Calculated properties

With r2SCAN, we obtain for the (11-20) surface of PbSbAsO6 (P312) (7.8 Å film) an EA of 4.66 eV.